DFT results

Formula  System  Theory  Remark  Energy of the solute at its most stable segregation site minus that on a substitutional site in bulk RuAl [eV]
substitutional Co at the Al site of the Σ5 (310)[001] symmetric tilt grain boundary in CsCl-type RuAl  one solute atom per 0.84 nm²  RPBE  not checked against measurements  -0.44